DFT results

Q: What does DFT-r2SCAN give for Mn6NiBi2 (space group P-62m) (remark: not the ground state; doubtful: it relaxed to a cell whose proportions differ from the given one's by over 8%)?
A: The min. optical phonon freq. at Γ (imag. as negative) is -126.7 cm⁻¹.

Q: What does DFT-r2SCAN give for Na2TlInBr4 (space group P-1)?
A: The reciprocal of the direction-averaged inverse hole effective mass is 0.253 m₀.

Q: What does rev-vdW-DF2 give for Ti2Ta2SSe7 (space group P3m1)?
A: The volume per atom is 21.3 Å³/atom.

Q: What does DFT-r2SCAN give for Rb4ZrTiP4 (space group I222)?
A: The bulk elastic modulus is 24 GPa.